Calculated properties

At the r²SCAN+U level, MnO2 (manganese(IV) oxide) (space group I4/m) (temperature: 700, grain: 20) shows a share of the heat-carrying phonons' scattering that is by four-phonon collisions at 700 K by the Boltzmann equation in r2SCAN+U of 6.5 % and a free path beyond which half of the heat is carried at 700 K by the Boltzmann equation in r2SCAN+U of 42.0 nm.